La₂GeBr₂ (#164), under +2.25% shear between [1-100] and [11-20] / HSE06+D3 / calculated electronic band gap 0.66 eV